Simulation summary

Calculations on MoRuNb2 [Pmmm] with DFT-PBEsol yield a density of states within about 0.2 eV of the Fermi level of 0.754 states/eV per atom, a mean Fermi velocity of 4.136 10⁵ m/s, a shear modulus (Hill average) of 94.53 GPa, a Young's modulus (Hill average) of 251.2 GPa, a Poisson's ratio (Hill average) of 0.328 and a longitudinal speed of sound in a polycrystal of 6.066 km/s. Calculations on Ga5PAs4 [Imm2] with DFT-r2SCAN yield a volume of 22.2 Å³/atom. Calculations on RuSrP [P4/nmm] (-0.8% (001) biaxial strain) with SevenNet-0 (machine-learned potential) yield a lowest optical phonon at the zone centre (negative if imaginary) of 55.43 cm⁻¹. With SCAN, we obtain for ordered TaNbGe0.5Si0.5 [P4mm] (keeping the Ta2Zr2GeSi lattice) a density of states within about 0.2 eV of the Fermi level of 0.514 states/eV per atom. Calculations on CdHg2S3 [I-4m2] with DFT (LDA) yield a shear modulus (Hill average) of 16.75 GPa, a Young's modulus (Hill average) of 46.42 GPa, an elastic constant C11 of 96.46 GPa, an elastic constant C12 of 45.02 GPa, an elastic constant C13 of 61.43 GPa and an elastic constant C33 of 78.86 GPa. Calculations on In2AgPSe2 [I-4m2] with PET-OMat-S (machine-learned potential) yield a bulk modulus of 48 GPa. With DFT-PBEsol, we obtain for LiNbO3-type TiZnO3 (-1.5% (0001) biaxial strain) a lowest optical phonon at the zone centre (negative if imaginary) of 129.2 cm⁻¹, a mean electronic relative permittivity of 6.140, a long-wavelength refractive index (mean over directions) of 2.478 and a birefringence (extraordinary less ordinary index) of -0.109. Calculations on Mg2AsN3 [Cmc21] with DFT-r2SCAN yield a hole mass (harmonic mean over directions) of 1.316 m_e. Calculations on CdPSeS2 [C2/m] with HSE06+D3 yield a calculated smallest direct gap of 3.113 eV. Measurements on unstrained AlZr3 (Pm-3m) find a resistivity of 93 μΩ cm (293 K). Calculations on AlZr3 [Pmmn] (keeping the Zr3Sn lattice) with DFT-PBEsol yield a phonon-limited resistivity at 300 K of 115.1 μΩ cm. Calculations on L21 MnCo2Sb (pressurized to 1.5 GPa) with PBEsol+DMFT yield a calculated band gap of 0.00 eV. With N12, we obtain for K2InH5 [P4/mmm] a lowest optical phonon at the zone centre (negative if imaginary) of 67.67 cm⁻¹, a mean electronic relative permittivity of 3.263 and a long-wavelength refractive index (mean over directions) of 1.806. Calculations on WNb3O8 [Pm-3m] ([111] axis strained uniaxially by +2.4%) with DFT-r2SCAN yield a lattice constant a of 4.964 Å, a density of 8.025 g/cm³, a mean distance to the nearest neighbour of 2.116 Å, a shortest distance from W to its first shell of neighbours of 2.099 Å, a longest distance from W to its first shell of neighbours of 2.124 Å and a mean transverse strain of -0.956 %. In experiments on Ti2MgO5 (Cmcm), the refractive index is 2.23 (at 589 nm, greatest principal value). Calculations on Ti2MgO5 [Cmcm] with DFT-PBEsol yield a lowest optical phonon at the zone centre (negative if imaginary) of 85.77 cm⁻¹, a mean electronic relative permittivity of 3.776 and a long-wavelength refractive index (mean over directions) of 1.943. With DFT-r2SCAN, we obtain for ordered AlP0.5Sb0.5 [R3m] (-1.5% (10-10) biaxial strain) a lowest optical phonon at the zone centre (negative if imaginary) of 76.79 cm⁻¹, a mean lattice thermal conductivity at 300 K of 39.63 W/(m K), a lattice thermal conductivity across the c axis at 300 K of 43.33 W/(m K), a lattice thermal conductivity along the c axis at 300 K of 32.22 W/(m K) and a mean lattice thermal conductivity at 300 K with a single isotope of each element of 40.59 W/(m K). Calculations on In2Bi2SrO7 [R32] with DFT-HSE06 yield a calculated band gap of 4.14 eV.